{"formula": "Au4MnCu", "sg": "P2/m", "xc": "SevenNet-0 (machine-learned potential)", "average volume per atom [A^3/atom]": 16.5}
{"formula": "tricopper antimonide (Cu3Sb)", "sg": "I4/mmm, tetragonal", "xc": "r2SCAN+rVV10", "average volume per atom [A^3/atom]": 14.3}